Crystal, System, Functional, Remark, Electronic reaction energy [eV], Reaction free energy with each gas at 1 bar (200 °C) [eV], Reaction free energy with each gas at 1 bar (300 °C) [eV], Reaction free energy with each gas at 1 bar (400 °C) [eV]
reaction Cu(acac)2(g) + 3/2 O2(g) → Cu(s) + 2 CH3C(O)CHO(g) + 2 CH2CO(g) + H2O(g), acac: acetylacetonate, optB88-vdW//rev-vdW-DF2, "this method missed its lab check, putting depositions too far uphill", -1.38, -3.91, -4.37, -4.84